[r2SCAN] low quartz (SiO2): K0 = 38 GPa [experimental value: bulk modulus = 36.6 GPa (quartz, isotropic polycrystalline average)]
[PBEsol] Be5Pt (F-43m): K0 = 174 GPa